Computed values

| crystal | space group | case | theory | result | observed |
|---|---|---|---|---|---|
| monoclinic Ba(BrO3)2 (barium bromate) | Cm | - | HSE06 | theoretical VBM–CBM gap 5.33 eV | - |
| cubic IrPtP | F-43m | wavelength: 800, thickness: 10 | PBEsol | colour coordinate b* 5; C* (CIE L*C*h) 7; solar-weighted absorptance of a planar surface 43 %; visible light transmittance of a film 10 nm thick 19 %; hyperbolic bandwidth 0.00 eV; polarised reflectance contrast ΔR at 800 nm 0 points | - |
| LiAgAl2 | P4/mmm | - | r²SCAN | V/N 15.8 Å³ per atom | - |
| tetragonal Mg3Zn2O5 | I4/mmm | - | r²SCAN | electron effective mass for density of states calculations 0.30 m₀; m*e along the lightest axis 0.30 m₀; electron effective mass in the heaviest direction 0.32 m₀; vertical energy gap from the conduction band edge to the next band up 2.30 eV; valence-band DOS effective mass 4.79 m₀; hole effective mass in the lightest direction 0.61 m₀ | - |
| ReTeS | F-43m | - | r²SCAN | crystallographic density Dx 8.83 g/cm^3; cohesive energy 4.70 eV per atom | - |
| tetragonal YNi2 | I4/mmm | - | r²SCAN | net magnetization 0.00 Bohr magnetons per atom | - |
| tetragonal Ru2OsBe | P4/mmm | - | r²SCAN | crystallographic density Dx 13.67 g/cm^3; cohesive energy 6.21 eV per atom; electronic density of states at the Fermi level N(EF) 0.711 per eV per atom | - |
| monoclinic Tl2ZnS4 | P2_1/m | - | r2SCAN+rVV10 | net magnetization 0.00 Bohr magnetons per atom | - |
| rhombohedral YGaTe2 | R-3m | - | r2SCAN+rVV10 | crystallographic density Dx 5.60 g/cm^3; energy relative to competing phases 92 meV/atom; cohesive energy 4.16 eV per atom | - |
| orthorhombic MgAlGe | Pnma | - | r²SCAN | crystallographic density Dx 3.73 g/cm^3; cohesive energy 3.14 eV per atom; electronic density of states at the Fermi level N(EF) 0.237 per eV per atom | - |
| NaPdH | P4/mmm | - | PBEsol | V/N 13.5 Å³ per atom | - |
| orthorhombic ThAl | Cmcm | - | r2SCAN+rVV10 | largest principal plasma frequency 4.70 eV; maximum-to-median ratio of the three principal plasma frequencies 1.5 | - |
| hexagonal Na2Zn3As2Te | P6_3mc | - | the Wannier-Mott model (on r2SCAN's masses and permittivity) | exciton radius in the hydrogenic Wannier-Mott model 66.5 Å; excitonic binding energy EB from the Mott–Wannier model 0.013 eV | - |
| hexagonal TaP (tantalum phosphide) | P-6m2 | - | r²SCAN | crystallographic density Dx 11.15 g/cm^3; cohesive energy 6.69 eV per atom; electronic density of states at the Fermi level N(EF) 0.143 per eV per atom | TaP (tetragonal, I41md): density 11.15 g/cm³ |
| triclinic Lu2TiO5 | P-1 | - | r²SCAN | heat of formation -3.67 eV per atom | - |
| monoclinic Sr3UO6 (tristrontium uranate) | P2_1/c | temperature: 300 | r²SCAN | maximum directional lattice thermal conductivity at 300 K from the Boltzmann transport equation with r2SCAN 1.52 W m-1 K-1; κ_lat along the lowest-conductivity axis (T = 300 K, BTE, r²SCAN) 1.40 W m-1 K-1; anisotropy factor κ_lat(max)/κ_lat(min) at T = 300 K from the BTE with the r2SCAN meta-GGA 1.09; isotopically pure average lattice thermal conductivity at 300 K (r2SCAN, BTE) 1.45 W m-1 K-1; r2SCAN average phonon linewidth-to-frequency ratio at 300 K 6.5 %; relative coherence contribution to the lattice thermal conductivity at 300 K (r2SCAN) 32 % | - |
| triclinic Pb5Bi2O4F8 | P-1 | - | r²SCAN | optical dielectric constant 3.94 | - |
| Cs2S | Fm-3m | - | r2SCAN+rVV10 | pressure derivative of the average refractive index (dn/dP) 29.53 10⁻³ per GPa; maximum stress-optic coefficient 16.2 per TPa; highest AO figure of merit for longitudinal acoustic waves 23.48 10⁻¹⁵ s³/kg; maximum n⁷p²/(ρv) for Brillouin scattering 252 10⁻⁹ m² s/kg | - |
| orthorhombic Hg7Ga2H2Te9 | Amm2 | - | r2SCAN+D4 | net magnetization 0.00 Bohr magnetons per atom | - |
| AlVO4 | Cmm2 | no spin | r2SCAN+rVV10 | heat of formation -2.86 eV per atom | - |
| monoclinic Si5B2O13 | C2 | - | r2SCAN+rVV10 | crystallographic density Dx 2.23 g/cm^3; cohesive energy 6.58 eV per atom | - |
| BaMgS4 | P21/c | - | r²SCAN | V/N 23.8 Å³ per atom | - |
| defect chalcopyrite zinc indium selenide | - | - | HSE06 | theoretical min. direct gap 1.82 eV | smallest direct gap 1.82 eV (thiogallate, 300 K, optical) |
| Ag2ZnI4 | Pmn21 | - | r2SCAN+rVV10 | electron effective mass for density of states calculations 0.25 m₀; m*e along the lightest axis 0.23 m₀; electron effective mass in the heaviest direction 0.29 m₀; vertical energy gap from the conduction band edge to the next band up 0.84 eV; valence-band DOS effective mass 1.48 m₀; hole effective mass in the lightest direction 0.79 m₀ | - |
| monoclinic Ra(ClO2)2 | C2/m | - | HSE06, on the structure from r2SCAN | HSE06 electronic dielectric constant 2.75 | - |
| Sc6Sn5 | Ibam | - | r²SCAN | heat of formation -0.73 eV per atom | - |
| CuPt-ordered InGaP2 | R3m | - | r2SCAN+rVV10, averaged at 300 K | average hole effective mass 0.40 m₀ | - |
| trigonal TlBiSF2 | P3m1 | - | r2SCAN+rVV10 | net magnetization 0.00 Bohr magnetons per atom | - |
| cubic Ra2AuSb | Fm-3m | - | r²SCAN | optical dielectric constant 13.47; minimum optical phonon frequency at q = 0 38 cm-1; highest Γ-point phonon frequency including LO–TO splitting 114 cm-1 | - |
| trigonal Mg5Ga3 | P-31m | - | r²SCAN | hyperbolic bandwidth 0.00 eV; C* (CIE L*C*h) 0.00; lightness L* 93; a* 0.00; colour coordinate b* 0.00; lowest plasma energy ħω_p over all polarisations 5.66 eV | - |
| Os2TaGa | Fm-3m | - | r2SCAN+rVV10 | heat of formation -0.39 eV per atom | - |
| monoclinic CaB2N2H10 (calcium amidoborane) | C2 | - | r2SCAN, static, by perturbation theory | static SHG d_max (parallel polarizations) 0.46 pm/V; powder average of the second-order non-linear coefficient d at zero frequency 0.32 pm/V | - |